First-principles data

[HSE06 hybrid DFT] monoclinic HfO2 [P2_1/c], S incorporated on the O sublattice paired with Sc incorporated on the Hf sublattice (S_O–Sc_Hf), charge 0, spin 1/2, on the O site with 3 Hf at a mean 2.08 Å, about C1 symmetry, nucleus: Hf with 6 O at 2.04 to 2.21 Å and 1 S at 2.85 Å, 2.85 Å from the atom with the most spin (remark: this charge is never the stable one; the isotropic part lacks core polarization): principal ¹⁷⁷Hf hyperfine value (smallest in size) = 4.57 MHz, principal ¹⁷⁷Hf hyperfine value (middle in size) = 4.84 MHz, principal ¹⁷⁷Hf hyperfine value (largest in size) = 13.3 MHz